DFT results

A (001) film of Ni3P (about 10 Å thick, with Cu for the outermost Ni) was studied in HISS, where its density of states within about 0.2 eV of the Fermi level equals 0.240 states/eV per atom.
The (110) surface of Sc5PdGa4 (P4/mmm) (4.7 Å film) was studied in BEEF-vdW, where its density of states within about 0.2 eV of the Fermi level equals 1.221 states/eV per atom.
The (110) surface of Rh4Cu (I4/m) (12.6 Å film) was studied in HISS, where its density of states within about 0.2 eV of the Fermi level equals 0.716 states/eV per atom.
A (100) slab of orthorhombic YMn₂PN (Cmcm, orthorhombic) (slab thickness = 3.6 Å) was studied in PBEsol+SOC (remark: doubtful), where its density of states within about 0.2 eV of the Fermi level equals 0.876 states/eV per atom.
Mg$_{6}$Ir$_{2}$Rh (10$\bar{1}$0) (P$\bar{3}$m1, #164) (7.8 Å thick film) was studied in DFT (PBEsol), where its density of states within about 0.2 eV of the Fermi level equals 0.419 states/eV per atom.
The (100) surface of Ta2Si (Pnma) (6.7 Å film) was studied in DFT-LDA, where its density of states within about 0.2 eV of the Fermi level equals 0.827 states/eV per atom.
Y5Pd4In (P4/mmm) was studied in rev-vdW-DF2, where its density of states within about 0.2 eV of the Fermi level equals 0.622 states/eV per atom.
NbFeNiGa (100) (I$\bar{4}$m2, #119) (5.8 Å thick film) was studied in r2SCAN meta-GGA, where its density of states within about 0.2 eV of the Fermi level equals 0.928 states/eV per atom.
Hf$_{2}$NbAg (110) (P4/mmm, #123) (4.8 Å thick film) was studied in DFT (PBEsol), where its density of states within about 0.2 eV of the Fermi level equals 1.270 states/eV per atom.
Ba$_{2}$SrTaO$_{6}$ (010) (C2/m, #12) (12.1 Å thick film) was studied in DFT-LDA, where its density of states within about 0.2 eV of the Fermi level equals 1.023 states/eV per atom.
The (110) surface of TaW5Mo4 (P4/mmm) (4.5 Å film) was studied in r2SCAN meta-GGA (remark: doubtful), where its density of states within about 0.2 eV of the Fermi level equals 1.030 states/eV per atom.
Within GAM, NbNi$_{2}$Sn (110) (Fm$\bar{3}$m, #225) (6.5 Å thick film) is found to have a density of states within about 0.2 eV of the Fermi level of 0.988 states/eV per atom.
RuIr$_{2}$Co$_{2}$ (R$\bar{3}$m, #166) was studied in r2SCAN meta-GGA, where its density of states within about 0.2 eV of the Fermi level equals 1.078 states/eV per atom, its spin polarisation near the Fermi level equals -15.42 % and its largest spin moment on one atom equals 1.997 μB.
Within HSE12s, BaCu$_{2}$Si (11$\bar{2}$0) (P6$_{3}$/mmc, #194) (10.3 Å thick film) (remark: doubtful) is found to have a density of states within about 0.2 eV of the Fermi level of 0.217 states/eV per atom.
V$_{3}$WCr (001) (C2/m, #12) (11.7 Å thick film) was studied in r2SCAN meta-GGA, where its density of states within about 0.2 eV of the Fermi level equals 0.934 states/eV per atom.
Within HSE06 hybrid DFT, the (001) surface of Ni2SeTe2 (P-1) (19.9 Å film) is found to have a density of states within about 0.2 eV of the Fermi level of 0.457 states/eV per atom.